- K₂BeO₂ (P2₁/c): r²SCAN max. polar LO freq. 1124 1/cm
- BaCu3O4 (Cmmm): PBEsol+U max. polar LO freq. 611 1/cm